r2SCAN meta-GGA run on O-site N dopant in a-InGaZnO₄ (3 K/ps quench), charge -1, as a nitride ion, with N bonded to In at 2.07 Å, In at 2.08 Å, In at 2.09 Å, Zn at 2.40 Å (remark: a learned potential made the glass) finished: highest defect-mode frequency in the harmonic, fixed-host approximation = 670 1/cm, Bader partial charge on that nitrogen = -1.50 e